{"formula": "rhombohedral FrIF2", "sg": "R-3m", "xc": "HSE06", "calculated band gap [eV]": 3.9}
{"formula": "NASICON-type NaHf2(AsO4)3", "xc": "r²SCAN", "calculated band gap [eV]": 5.0}
{"formula": "Rb4NbO4", "sg": "I-4", "xc": "HSE06", "calculated band gap [eV]": 0.0}
{"formula": "orthorhombic Ti3MoIr2 intermetallic", "sg": "Cmmm", "xc": "r²SCAN", "calculated band gap [eV]": 0.0}
{"formula": "monoclinic KPHSe3", "sg": "C2/m", "xc": "HSE06", "calculated band gap [eV]": 1.8}
{"formula": "monoclinic rubidium cerium tin chloride (RbCeSn2Cl8)", "sg": "C2/m", "xc": "HSE06", "calculated band gap [eV]": 4.3}
{"formula": "SnGe2O6", "sg": "C2/c", "xc": "HSE06", "calculated band gap [eV]": 4.2}
{"formula": "RbCaMn2Cl8", "sg": "P-3", "xc": "r2SCAN+U+rVV10", "calculated band gap [eV]": 0.0}